First-principles data

We ran rev-vdW-DF2//r2SCAN+rVV10 on F<sub>2</sub> on GaN(0001), top Ga atoms three-quarters OH-terminated and one-quarter H<sub>2</sub>O-terminated (coverage 0.95 per nm², reacted: split into 2 × F (on Ga), 1 F-F bond opened) (remark: not checked against measurements; the slab has an unscreened polarization field; the surface is metastable, as it has a lower form; other products may be lower) and found that its reactive adsorption energy from the gas (negative if exothermic) is -2.66 eV.

We ran vdW-DF2 on Ti(NMe2)4 adsorbed on W(110), with half a layer of O in threefold hollows (2×1) (coverage 0.88 per nm², reacted: split into TiC6H18N3 (on O and W) and C2H6N (on W), 1 Ti-N bond opened) (remark: not checked against measurements; other products may be lower) and found that its reactive adsorption energy from the gas (negative if exothermic) is -1.29 eV.